Calculated properties

- L12 Ni3Si: WC mean Fermi speed 1.670 10⁵ m/s
- CdI2-type GeSe2, on the lattice of SnSe2: optB88-vdW mean Fermi speed 3.165 10⁵ m/s